Simulation summary

Within rev-vdW-DF2//r2SCAN+rVV10, the reaction GeH4(g) → GeH3* + H* (dissociative adsorption) at neighbouring atoms of two dimers in one row (bare Si and bare Si) on clean Si(001)-2×1 (2.36 nm² cell) (remark: r2SCAN+rVV10 missed its lab check on barriers) is found to have an activation barrier from the adsorbed state of 0.31 eV and a ΔETS with reactants at infinite separation as reference of -0.09 eV.
The reaction O-H* + (O)2Al(OiPr)* → (O)3Al* + iPrOH (later ligand exchange; following O-H* + AlMe2(OiPr) → O-AlMe(OiPr)* + CH4 and then O-H* + O-AlMe(OiPr)* → (O)2Al(OiPr)* + CH4; the grafted Al is bonded to two O, one OH and one Si of the surface) on OH-terminated amorphous SiO2 (4.1 OH/nm²) (1.45 nm² cell) was studied in ωB97M-V//r2SCAN+rVV10 (remark: r2SCAN+rVV10 missed its lab check on barriers; one patch of a glass that a learned potential made), where its ΔE‡ equals 0.60 eV, its energy barrier of the reverse surface reaction, from adsorbed products equals 0.42 eV and its max(Ej − Ei) over all states i and later states j of the reaction path, including the desorbed state equals 2.44 eV.
The reaction HexSH → C6H13S* + H* (by S-H scission, opening one of the surface's Si-N bonds; HexSH = hexanethiol) on amorphous Si3N4 film surface with NH2 and NH site densities of 4.3 and 4.3 nm⁻², respectively (1.16 nm² cell) was studied in rev-vdW-DF2//r2SCAN+rVV10 (remark: r2SCAN+rVV10 missed its lab check on barriers; its edge-sharing tetrahedra may be unusually reactive; one patch of a glass that a learned potential made; the slab has a lower form), where its Ea from the adsorbed state equals 0.70 eV and its ΔE‡ relative to the separated reactants equals -0.10 eV.